First-principles data

Compound; Symmetry; Case; Method; Remark; A_iso(⁹⁵Mo) [MHz]; Anisotropic ⁹⁵Mo hyperfine constant b (A∥ = a + 2b) [MHz]
wurtzite GaN; P63mc; interstitial Mo, charge +3, spin 3/2, about Cs symmetry, nucleus: Mo with 6 N at 2.04 to 2.45 Å and 5 Ga at 2.44 to 2.69 Å, part of the defect and with the most spin; DD-PBE0 on HSE06 geometries; "transition-metal guests' couplings missed their lab check; the orbital term is left out, and may be large"; 69.5; -0.95
4H-CSi; -; Mo incorporated on the Si sublattice (MoSi), 4H polytype, charge 0, spin 1, on the quasi-cubic site of Si, about C3v symmetry, nucleus: Mo with 4 C at 2.02 to 2.07 Å, part of the defect and with the most spin; DD-PBE0 on HSE06 geometries; "transition-metal guests' couplings missed their lab check; the orbital term is left out, and may be large"; 53.8; -3.72
alpha-Al2O3; R-3c; Mo on Al's site, charge 0, spin 3/2, about C3 symmetry, nucleus: Mo with 6 O at 2.03 to 2.08 Å, part of the defect and with the most spin; r²SCAN on HSE06 geometries; "transition-metal guests' couplings missed their lab check; the orbital term is left out, and may be large"; 90.0; -0.45